{"compound": "tetragonal Sc₂RuZn₄ intermetallic", "space_group": "P4/nmm", "system": "substitutional cadmium on the zinc site, 1 in 16", "method": "GGA-PBEsol", "substitution energy E_sub [eV]": 0.5}